compound; system; theory; donor level (+/0) above E_v [eV]; donor level (+/0) below E_c [eV]; acceptor level (0/-) above E_v [eV]; acceptor level (0/-) below E_c [eV]
α-Bi2O2(SeO3); N_O center, on the 8d position, fractional coordinates 0.42, 0.15, 0.17; HSE06; 0.76; 3.30; 1.08; 2.98